First-principles data

We ran r2SCAN ΔSCF on r2SCAN+rVV10 geometries on a surface Zn atom (bonded to 3 O, and to O of the adsorbate; 1.6 Å below the adsorbate-free surface's top heavy atom) beside intact adsorbed EtOH on bare, unpassivated amorphous InGaZnO4 (surface coverage 0.86 nm⁻²) (remark: its lab check passed, but had no case like this; one small patch, and a learned potential made the glass) and found that its Zn 2p3/2 relative binding energy (substrate line set to zero) is 0.33 eV, its Zn 2p3/2 BE shift from the substrate line (initial-state part only) is 0.13 eV and its relaxation contribution to the Zn 2p3/2 chemical shift with respect to the substrate peak is 0.20 eV.
We ran GGA-PBEsol on Sn_6/α-cristobalite SiO2(101) with 4.9 single Si–OH groups per nm² (non-reacted adsorption configuration) (remark: the same calculation in r2SCAN+rVV10 missed its lab check; the flat form isn't level) and found that its energy of the heaped or upright form less the flat-lying form is -1.50 eV.
We ran HSE06 ΔSCF on r2SCAN+rVV10 geometries on a C atom (bonded to 2 H, C and I) of intact adsorbed EtI on a-HfO2 functionalized with OH at 6.7 groups/nm² (surface coverage 0.84 nm⁻²) (remark: its lab check passed, but had no case like this; one small patch, and a learned potential made the glass) and found that its C 1s binding energy (referenced to the vacuum level of the adsorbate-free surface, calibrated to one measured line) is 290.38 eV.
When oxygen in an interstitial position paired with a substitutional zinc dopant in diamond cubic Si (charge 0, atom: Zn with 1 O at 2.05 Å and 2 Si at 2.27 Å, part of the defect) is calculated with r2SCAN ΔSCF (remark: such values missed their lab check, which had only other elements; one k-point can split like atoms by about 0.3 eV), the Zn 2p core-level binding energy shift relative to substitutional Zn on the Si site in charge state -2 is 1.62 eV, the initial-state Zn 2p binding-energy shift with respect to the Zn_Si defect with charge -2 is 0.88 eV and the final-state contribution to the Zn 2p core-level shift relative to Zn on the Si site in charge state -2 is 0.74 eV.
When the reaction Ru(Me-amd)(CO)* → Ru(Me-amd)* + CO* on Ru(10-11) (Me-amd: N,N'-dimethylacetamidinate) is calculated with harmonic transition-state theory on r2SCAN+rVV10//rev-vdW-DF2 (remark: the same calculation in rev-vdW-DF2 missed its lab check on barriers), the log₁₀(k_−1/s⁻¹), reverse step, per site with θ = 1 for each reacting adsorbate, T = 300 °C is 7.7.